AlSb [F-43m], interstitial H, charge +1, no free-carrier scattering, 1e20 defects/cm³
functional: PBEsol (partly with r²SCAN force constants) + T-matrix and Boltzmann transport
remark: the same calculation in r2SCAN missed its lab check on dopants that give free carriers; the defect's scattering is probably a little low; rough, as an atom is too loosely held to be harmonic
κL (300 K, boundary MFP 20 nm): 4.04 W/m·K
κL (300 K, boundary MFP 100 nm): 8.40 W/m·K
κL (300 K, boundary MFP 1000 nm): 15.3 W/m·K

indium phosphide, Al_i, charge +2, 1 unpaired electron, no free-carrier scattering
functional: r²SCAN + T-matrix and Boltzmann transport
remark: this method missed its lab check on dopants that give free carriers; the defect's scattering is probably a little low; leaves out scattering by the defect's spin or reorientation
lattice thermal conductivity (LTC) with 1 × 10^17 defects/cm^3 at T = 300 K: 64.0 W/m·K
κ_lat(300 K) at a defect concentration of 1×10¹⁸ cm⁻³: 62.2 W/m·K
300 K lattice thermal conductivity at a defect density of 1E19 cm-3: 50.5 W/m·K
κL at 300 K with 1 × 10²⁰ defects/cm³: 26.3 W/m·K
lattice thermal conductivity at 300 K for a defect concentration of 1 × 10²¹ cm⁻³: 13.1 W/m·K

alpha-Ga2O3 [R-3c], Fe on Ga's site, charge +2, 3 unpaired electrons, no free-carrier scattering, 1e20 defects/cm³, averaged over directions
functional: PBEsol (partly with r²SCAN force constants) + T-matrix and Boltzmann transport
remark: the same calculation in r2SCAN missed its lab check on dopants that give free carriers; leaves out scattering by the defect's spin or reorientation
lattice thermal conductivity at 300 K with defect scattering from the mass difference only: 15.2 W/m·K

4H-SiC [P63mc], Cd on Si's site, 4H polytype, hexagonal (h) Si site, charge +1, 3 unpaired electrons, no free-carrier scattering, 1e20 defects/cm³, averaged over directions
functional: PBEsol (partly with r²SCAN force constants) + T-matrix and Boltzmann transport
remark: the same calculation in r2SCAN missed its lab check on dopants that give free carriers; leaves out scattering by the defect's spin or reorientation; from a small supercell, whose images affect the defect strongly; sensitive to a small gap between the defect's levels
lattice thermal conductivity at 300 K with defect scattering from the mass difference only: 165 W/m·K

zinc blende Ge0.5Si0.5 [F-43m, no. 216], Au_i, ordered model, charge +1, no free-carrier scattering, 1e20 defects/cm³
functional: PBEsol (partly with r²SCAN force constants) + T-matrix and Boltzmann transport
remark: the same calculation in r2SCAN missed its lab check on dopants that give free carriers; may not be converged in the phonon mesh; the real, disordered material conducts heat much less well; rough, as an atom is too loosely held to be harmonic
κL (300 K, boundary MFP 20 nm): 6.27 W/m·K
κL (300 K, boundary MFP 100 nm): 10.8 W/m·K
κL (300 K, boundary MFP 1000 nm): 15.6 W/m·K

germanium, S_Ge, charge +2, no free-carrier scattering
functional: HSE06 (partly with r²SCAN force constants) + T-matrix and Boltzmann transport
remark: the same calculation in r2SCAN missed its lab check on dopants that give free carriers; from a small supercell, whose images affect the defect strongly
lattice thermal conductivity (LTC) with 1 × 10^17 defects/cm^3 at T = 300 K: 66.5 W/m·K
κ_lat(300 K) at a defect concentration of 1×10¹⁸ cm⁻³: 66.2 W/m·K
300 K lattice thermal conductivity at a defect density of 1E19 cm-3: 64.1 W/m·K
κL at 300 K with 1 × 10²⁰ defects/cm³: 50.6 W/m·K
lattice thermal conductivity at 300 K for a defect concentration of 1 × 10²¹ cm⁻³: 24.3 W/m·K

c-indium oxide, Na_i, charge +1, no free-carrier scattering, 1e20 defects/cm³
functional: r²SCAN + T-matrix and Boltzmann transport
remark: this method missed its lab check on dopants that give free carriers; the defect's scattering is probably a little low
lattice thermal conductivity κL at 300 K with the defect modeled as a massless force-constant perturbation: 12.3 W/m·K

aluminum nitride, Pt_Al, charge +1, 2 unpaired electrons, no free-carrier scattering, 1e20 defects/cm³
functional: HSE06 (partly with r²SCAN force constants) + T-matrix and Boltzmann transport
remark: the same calculation in r2SCAN missed its lab check on dopants that give free carriers; the defect's scattering is probably a little low; leaves out scattering by the defect's spin or reorientation
κ_lat perpendicular to c at 300 K: 102 W/m·K
c-axis lattice thermal conductivity κL at 300 K: 109 W/m·K

monoclinic hafnium oxide [P21/c, no. 14], N_O, threefold O site, charge +4, 1 unpaired electron, N relaxed off the site, like an interstitial beside a vacancy, no free-carrier scattering, 1e20 defects/cm³, averaged over directions
functional: PBEsol (partly with r²SCAN force constants) + T-matrix and Boltzmann transport
remark: the same calculation in r2SCAN missed its lab check on dopants that give free carriers; the defect's scattering is probably a little low; leaves out scattering by the defect's spin or reorientation; the host's anharmonic force constants fit less well than usual
lattice thermal conductivity at 300 K with defect scattering from force-constant changes only: 9.52 W/m·K

ZnInGaO4 [R3m], B on In's site, ordered model, charge +3, 1 unpaired electron, B relaxed off the site, no free-carrier scattering, 1e20 defects/cm³
functional: r²SCAN + T-matrix and Boltzmann transport
remark: this method missed its lab check on dopants that give free carriers; the defect's scattering is probably a little low; leaves out scattering by the defect's spin or reorientation; the real, disordered material conducts heat much less well
κ_lat perpendicular to c at 300 K: 16.2 W/m·K
c-axis lattice thermal conductivity κL at 300 K: 11.8 W/m·K

beta-silicon nitride, Sr_Si, charge -2, Sr relaxed off the site, like an interstitial beside a vacancy, no free-carrier scattering, averaged over directions
functional: PBEsol (partly with r²SCAN force constants) + T-matrix and Boltzmann transport
remark: the same calculation in r2SCAN missed its lab check on dopants that give free carriers; the defect's scattering is probably a little low; rough, as it's largely extrapolated to long waves; this method makes the pure crystal's conductivity far too high
lattice thermal conductivity at 300 K for a defect concentration of 1 × 10²¹ cm⁻³: 17.5 W/m·K

ZnTe [F-43m], C on Te's site, charge -2, no free-carrier scattering
functional: HSE06 (partly with r²SCAN force constants) + T-matrix and Boltzmann transport
remark: the same calculation in r2SCAN missed its lab check on dopants that give free carriers; the defect's scattering is probably a little low
lattice thermal conductivity (LTC) with 1 × 10^17 defects/cm^3 at T = 300 K: 17.9 W/m·K
κ_lat(300 K) at a defect concentration of 1×10¹⁸ cm⁻³: 17.8 W/m·K
300 K lattice thermal conductivity at a defect density of 1E19 cm-3: 16.7 W/m·K
κL at 300 K with 1 × 10²⁰ defects/cm³: 11.6 W/m·K
lattice thermal conductivity at 300 K for a defect concentration of 1 × 10²¹ cm⁻³: 4.51 W/m·K

zinc-blende GaSb [F-43m], Y on Ga's site, neutral, Y relaxed off the site, like an interstitial beside a vacancy
functional: r²SCAN + T-matrix and Boltzmann transport
remark: this method missed its lab check
lattice thermal conductivity (LTC) with 1 × 10^17 defects/cm^3 at T = 300 K: 35.9 W/m·K
κ_lat(300 K) at a defect concentration of 1×10¹⁸ cm⁻³: 33.5 W/m·K
300 K lattice thermal conductivity at a defect density of 1E19 cm-3: 23.7 W/m·K
κL at 300 K with 1 × 10²⁰ defects/cm³: 10.8 W/m·K
lattice thermal conductivity at 300 K for a defect concentration of 1 × 10²¹ cm⁻³: 4.09 W/m·K

C [Fd-3m], Zn on C's site, neutral, 2 unpaired electrons, 1e20 defects/cm³
functional: r²SCAN + T-matrix and Boltzmann transport
remark: this method missed its lab check; leaves out scattering by the defect's spin or reorientation; rough, as its spin state depends on the k-points
lattice thermal conductivity at 300 K with defect scattering from the mass difference only: 630 W/m·K
lattice thermal conductivity at 300 K with defect scattering from force-constant changes only: 330 W/m·K

rutile tin dioxide, Li_i, charge +1, no free-carrier scattering, 1e20 defects/cm³
functional: HSE06 (partly with r²SCAN force constants) + T-matrix and Boltzmann transport
remark: the same calculation in r2SCAN missed its lab check on dopants that give free carriers; the defect's scattering is probably a little low
κ_lat perpendicular to c at 300 K: 34.3 W/m·K
c-axis lattice thermal conductivity κL at 300 K: 53.2 W/m·K

diamond cubic Si [Fd-3m], K on Si's site, neutral, 1 unpaired electron, K relaxed off the site
functional: PBEsol (partly with r²SCAN force constants) + T-matrix and Boltzmann transport
remark: the same calculation in r2SCAN missed its lab check; leaves out scattering by the defect's spin or reorientation; from a small supercell, whose images affect the defect strongly; rough, as an atom is too loosely held to be harmonic; rough, as it relaxed to another structure than r2SCAN's; that move may be an artifact of one k-point; sensitive to a small gap between the defect's levels
lattice thermal conductivity (LTC) with 1 × 10^17 defects/cm^3 at T = 300 K: 129 W/m·K
κ_lat(300 K) at a defect concentration of 1×10¹⁸ cm⁻³: 118 W/m·K
300 K lattice thermal conductivity at a defect density of 1E19 cm-3: 86.6 W/m·K
κL at 300 K with 1 × 10²⁰ defects/cm³: 38.3 W/m·K

alpha-alumina, Zr_Al, neutral, 1 unpaired electron, 1e20 defects/cm³, averaged over directions
functional: PBEsol (partly with r²SCAN force constants) + T-matrix and Boltzmann transport
remark: the same calculation in r2SCAN missed its lab check; leaves out scattering by the defect's spin or reorientation; sensitive to a small gap between the defect's levels
κL (300 K, boundary MFP 20 nm): 10.2 W/m·K
κL (300 K, boundary MFP 100 nm): 15.1 W/m·K
κL (300 K, boundary MFP 1000 nm): 21.1 W/m·K

zinc oxide, Cr_Zn, charge +2, 2 unpaired electrons, no free-carrier scattering, 1e20 defects/cm³, averaged over directions
functional: PBEsol (partly with r²SCAN force constants) + T-matrix and Boltzmann transport
remark: the same calculation in r2SCAN missed its lab check on dopants that give free carriers; leaves out scattering by the defect's spin or reorientation
lattice thermal conductivity at 300 K with defect scattering from the mass difference only: 45.8 W/m·K

zinc selenide, Se vacancy, charge +2, no free-carrier scattering, 1e20 defects/cm³
functional: HSE06 (partly with r²SCAN force constants) + T-matrix and Boltzmann transport
remark: the same calculation in r2SCAN missed its lab check on dopants that give free carriers; the defect's scattering is probably a little low; a lower structure may have been missed; this charge state may not be the stable one
κL (300 K, boundary MFP 20 nm): 2.84 W/m·K
κL (300 K, boundary MFP 100 nm): 4.56 W/m·K
κL (300 K, boundary MFP 1000 nm): 6.76 W/m·K

zinc-blende BP [F-43m], Na on B's site, charge +1, 1 unpaired electron, Na relaxed off the site, no free-carrier scattering
functional: r²SCAN + T-matrix and Boltzmann transport
remark: this method missed its lab check on dopants that give free carriers; leaves out scattering by the defect's spin or reorientation; rough, as its spin state depends on the k-points; rough, as an atom is too loosely held to be harmonic; its structure depends on the supercell's size
lattice thermal conductivity (LTC) with 1 × 10^17 defects/cm^3 at T = 300 K: 459 W/m·K
κ_lat(300 K) at a defect concentration of 1×10¹⁸ cm⁻³: 432 W/m·K
300 K lattice thermal conductivity at a defect density of 1E19 cm-3: 319 W/m·K
κL at 300 K with 1 × 10²⁰ defects/cm³: 122 W/m·K
lattice thermal conductivity at 300 K for a defect concentration of 1 × 10²¹ cm⁻³: 27.5 W/m·K